DFT results

KLiVF6 (space group F-43m) | PET-OMat-S (machine-learned potential) | polycrystalline shear modulus in the Voigt-Reuss-Hill approximation 9.48 GPa | E_Hill 26.15 GPa | elastic stiffness coefficient c11 38.96 GPa | elastic stiffness coefficient c12 34.39 GPa | elastic stiffness coefficient c44 21.87 GPa | Hill-averaged Poisson ratio 0.379
ScInO3 (space group Pm-3m) | MACE-MPA-0 (machine-learned potential) | polycrystalline shear modulus in the Voigt-Reuss-Hill approximation 48.43 GPa | E_Hill 128.2 GPa | elastic stiffness coefficient c11 254.6 GPa | elastic stiffness coefficient c12 53.99 GPa | elastic stiffness coefficient c44 28.34 GPa | Hill-averaged Poisson ratio 0.323
Ba3ZrHf2O9 (space group P4/mmm) | MACE-MPA-0 (machine-learned potential) | polycrystalline shear modulus in the Voigt-Reuss-Hill approximation 92.83 GPa | E_Hill 232.4 GPa | elastic stiffness coefficient c11 296.4 GPa | elastic stiffness coefficient c12 86.30 GPa | elastic stiffness coefficient c13 85.83 GPa | elastic stiffness coefficient c33 295.8 GPa
Nb2TiO6 (space group P-3m1) | SevenNet-0 (machine-learned potential) | polycrystalline shear modulus in the Voigt-Reuss-Hill approximation 69.34 GPa | E_Hill 186.6 GPa | elastic stiffness coefficient c11 283.5 GPa | elastic stiffness coefficient c12 148.1 GPa | elastic stiffness coefficient c13 169.6 GPa | elastic stiffness coefficient c33 274.6 GPa
ordered Ge0.1Si0.9 (space group R3m) | PET-OMat-S (machine-learned potential) | polycrystalline shear modulus in the Voigt-Reuss-Hill approximation 58.91 GPa | E_Hill 143.3 GPa | elastic stiffness coefficient c11 170.7 GPa | elastic stiffness coefficient c12 45.52 GPa | elastic stiffness coefficient c13 36.47 GPa | elastic stiffness coefficient c33 178.5 GPa
Ga3Al2Sb2As3 (space group R3m) | MACE-MPA-0 (machine-learned potential) | polycrystalline shear modulus in the Voigt-Reuss-Hill approximation 25.83 GPa | E_Hill 66.99 GPa | elastic stiffness coefficient c11 93.43 GPa | elastic stiffness coefficient c12 35.54 GPa | elastic stiffness coefficient c13 32.16 GPa | elastic stiffness coefficient c33 107.7 GPa
Zn2InN (space group Cmcm) | PET-MAD-S 1.6 (machine-learned potential) | polycrystalline shear modulus in the Voigt-Reuss-Hill approximation 21.06 GPa | E_Hill 57.73 GPa | Hill-averaged Poisson ratio 0.371 | speed of sound (longitudinal, polycrystalline) 3.906 km/s | polycrystalline transverse sound velocity 1.771 km/s | elastic-constant Debye temperature TD 235.7 K
Rb3Cl2Br (space group P-6m2) | DFT-PBE | polycrystalline shear modulus in the Voigt-Reuss-Hill approximation 6.30 GPa | E_Hill 16.29 GPa | elastic stiffness coefficient c11 19.43 GPa | elastic stiffness coefficient c12 9.99 GPa | elastic stiffness coefficient c13 7.74 GPa
Zn5STe4 (space group R3m) | PET-MAD-S 1.6 (machine-learned potential) | polycrystalline shear modulus in the Voigt-Reuss-Hill approximation 25.49 GPa | E_Hill 65.50 GPa | elastic stiffness coefficient c11 88.52 GPa | elastic stiffness coefficient c12 33.09 GPa | elastic stiffness coefficient c13 28.55 GPa | elastic stiffness coefficient c33 99.08 GPa
Fe2MnPt3Ni2 (space group Pmmm) | MACE-MPA-0 (machine-learned potential) | polycrystalline shear modulus in the Voigt-Reuss-Hill approximation 89.32 GPa | E_Hill 230.6 GPa | Hill-averaged Poisson ratio 0.291 | speed of sound (longitudinal, polycrystalline) 4.760 km/s | polycrystalline transverse sound velocity 2.585 km/s | elastic-constant Debye temperature TD 360.6 K
InGa2SbN4 (space group P-42m) | SevenNet-l3i5 (machine-learned potential) | polycrystalline shear modulus in the Voigt-Reuss-Hill approximation 34.19 GPa | E_Hill 95.09 GPa | elastic stiffness coefficient c11 190.3 GPa | elastic stiffness coefficient c12 113.5 GPa | elastic stiffness coefficient c13 123.4 GPa | elastic stiffness coefficient c33 203.2 GPa
AlAs (aluminium arsenide) (space group Pa-3) | MACE-MPA-0 (machine-learned potential) | polycrystalline shear modulus in the Voigt-Reuss-Hill approximation 34.56 GPa | E_Hill 87.52 GPa | elastic stiffness coefficient c11 103.9 GPa | elastic stiffness coefficient c12 41.65 GPa | elastic stiffness coefficient c44 37.04 GPa; vs measured: AlAs (F-43m): shear modulus 42.4 GPa, Young's modulus 116 GPa
TiNbCSi (space group R3m) | PET-OMAD-S (machine-learned potential) | polycrystalline shear modulus in the Voigt-Reuss-Hill approximation 61.80 GPa | E_Hill 165.6 GPa | elastic stiffness coefficient c11 269.5 GPa | elastic stiffness coefficient c12 112.1 GPa | elastic stiffness coefficient c13 120.6 GPa | elastic stiffness coefficient c33 310.0 GPa
Cd6SSe2Te3 (space group C2) | PET-OMAD-S (machine-learned potential) | polycrystalline shear modulus in the Voigt-Reuss-Hill approximation 26.65 GPa | E_Hill 69.78 GPa
Pd4SiGe3 (space group R3) | PET-OMat-S (machine-learned potential) | polycrystalline shear modulus in the Voigt-Reuss-Hill approximation 15.97 GPa | E_Hill 45.86 GPa | elastic stiffness coefficient c11 137.4 GPa | elastic stiffness coefficient c12 113.5 GPa | elastic stiffness coefficient c13 100.9 GPa | elastic stiffness coefficient c33 179.1 GPa
TiTa2NbO8 (space group Cmm2) | PET-OMat-S (machine-learned potential) | polycrystalline shear modulus in the Voigt-Reuss-Hill approximation 87.77 GPa | E_Hill 233.6 GPa | Hill-averaged Poisson ratio 0.331 | speed of sound (longitudinal, polycrystalline) 6.853 km/s | polycrystalline transverse sound velocity 3.446 km/s | elastic-constant Debye temperature TD 505.3 K
beta-mercury(II) sulfide, on the lattice of CdS | PET-OMat-S (machine-learned potential) | polycrystalline shear modulus in the Voigt-Reuss-Hill approximation 17.61 GPa | E_Hill 47.99 GPa | elastic stiffness coefficient c11 70.73 GPa | elastic stiffness coefficient c12 51.85 GPa | elastic stiffness coefficient c44 26.70 GPa | Hill-averaged Poisson ratio 0.362; vs measured: unstrained HgS (cubic, F-43m): C44 26.4 GPa; unstrained HgS (β, F-43m): C11 81.3 GPa (300 K), C12 62.2 GPa (300 K)
Si (elemental silicon) (space group C2/m) | DFT (LDA) | polycrystalline shear modulus in the Voigt-Reuss-Hill approximation 56.39 GPa | E_Hill 139.4 GPa | Hill-averaged Poisson ratio 0.236 | empirically estimated Vickers hardness 8.514 GPa | speed of sound (longitudinal, polycrystalline) 8.434 km/s; vs measured: Si (Fd-3m): microindentation hardness 1150 kgf/mm², longitudinal speed of sound 8430 m/s, or 8.43 km/s; Si (diamond cubic, Fd-3m): shear modulus 63.7 GPa (300 K, square root of c44(c11-c12)/2 from single-crystal constants), Poisson's ratio 0.28 (300 K, (100) orientation); Si (phase not stated): Young's modulus 160 GPa (polycrystal, microscale structure)
ZrOSe (space group P4/nmm) | DFT-PBEsol | polycrystalline shear modulus in the Voigt-Reuss-Hill approximation 86.07 GPa | E_Hill 219.0 GPa | elastic stiffness coefficient c11 260.2 GPa | elastic stiffness coefficient c12 137.0 GPa | elastic stiffness coefficient c13 104.0 GPa
EuZrS2F2 (space group P4mm) | SevenNet-0 (machine-learned potential) | polycrystalline shear modulus in the Voigt-Reuss-Hill approximation 46.46 GPa | E_Hill 121.0 GPa | elastic stiffness coefficient c11 150.8 GPa | elastic stiffness coefficient c12 60.62 GPa | elastic stiffness coefficient c13 79.21 GPa | elastic stiffness coefficient c33 192.7 GPa
SrLaNi2S6 (space group Fm-3m) | PET-OMat-S (machine-learned potential) | polycrystalline shear modulus in the Voigt-Reuss-Hill approximation 11.82 GPa | E_Hill 33.86 GPa | elastic stiffness coefficient c11 126.1 GPa | elastic stiffness coefficient c12 62.24 GPa | elastic stiffness coefficient c44 5.16 GPa | Hill-averaged Poisson ratio 0.432
Sn2Ge3SiN8 (space group Pm) | PET-MAD-S 1.6 (machine-learned potential) | polycrystalline shear modulus in the Voigt-Reuss-Hill approximation 64.09 GPa | E_Hill 167.2 GPa | Hill-averaged Poisson ratio 0.305 | empirically estimated Vickers hardness 9.678 GPa | speed of sound (longitudinal, polycrystalline) 6.546 km/s | polycrystalline transverse sound velocity 3.470 km/s
ordered Cd0.8Hg0.2Te (space group Cm) | Stillinger-Weber (force field) | polycrystalline shear modulus in the Voigt-Reuss-Hill approximation 18.74 GPa | E_Hill 49.01 GPa
InGaScAlS6 (space group R3) | SevenNet-l3i5 (machine-learned potential) | polycrystalline shear modulus in the Voigt-Reuss-Hill approximation 28.74 GPa | E_Hill 77.32 GPa | elastic stiffness coefficient c11 130.1 GPa | elastic stiffness coefficient c12 68.50 GPa | elastic stiffness coefficient c13 55.47 GPa | elastic stiffness coefficient c33 130.9 GPa